DFT results

Task: estimate the GAM result for YB (Cmcm, no. 63).
Answer: density of states within about 0.2 eV of the Fermi level 0.652 states/eV per atom, mean Fermi velocity 4.085 10⁵ m/s, Drude plasma energy (mean over directions) 4.464 eV and resistivity times mean free path, ρλ (mean over directions) 11.99 10⁻¹⁶ Ω m²